Calculated properties

Crystal; Symmetry; Case; Method; Remark; Result
LiCa₂Cl₅; P-1; -; r²SCAN+rVV10; -; "volumetric mass density 2.14 g/cm^3; E_coh per atom 4.18 eV/atom"
Nb3I6F; Cmce; (131) surface; r²SCAN+rVV10; -; E_surf 0.19 J m-2
CaSnTe₂; R-3m; (10-14) face; r²SCAN+rVV10; -; ionization potential 4.25 eV
akimotoite (magnesium metasilicate); -; Clᵢ; the study of a defect (r²SCAN, against HSE06's band edges); -; "E_form (mid-gap Fermi level, growth conditions favoring the defect) 9.48 eV; Cl_i formation energy (EF at midgap, elemental Cl reference) 8.28 eV"
GeW₁₈S₃₅; P3m1; (10-13) face; r²SCAN+rVV10; may be polar; E_surf 0.85 J m-2
Ba₆PtBi₂; Immm; (031) face; r²SCAN+rVV10; perhaps lowered by a distortion; E_surf 0.41 J m-2
Zr₁₅WN₁₆; Cmmm; -; r2SCAN; -; calculated band gap 0.00 eV
ScInI6; Pnnm; -; r2SCAN; -; calculated band gap 1.73 eV